DFT results

compound; case; method; remark; result
substitutional Ta on W sites at the (114)[1-10] symmetric tilt grain boundary of C11b-WSi2; replacing W at the most open boundary site, coverage of one solute atom per 0.82 nm²; DFT-r2SCAN; not checked against measurements; segregation energy from a substitutional site in bulk WSi2 (negative if bound) -0.16 eV
Ni occupying W sites at the coincidence-lattice interface of tetragonal WSi2(110) against Ti-terminated TiN(111); solute on the most open W site, one per 0.71 nm², 4:9 cell match, 0.2° rotation, TiN strain 1.2% and 0.4%; DFT-r2SCAN; "not checked against measurements; an idealized interface, with no sites tried inside the TiN"; segregation energy from a substitutional site in bulk WSi2 (negative if bound) -2.40 eV
Si-site Ti substitution at the coincidence interface joining tetragonal WSi2(110) to Si-terminated 3C-SiC(111); 0.71 nm² of interface per solute atom, surface cell ratio 4:9, relative rotation 0.2°, residual SiC strain -1.7% / -2.5%; RPBE; "not checked against measurements; an idealized interface, with no sites tried inside the SiC"; segregation energy from a substitutional site in bulk WSi2 (negative if bound) (most stable site) -1.75 eV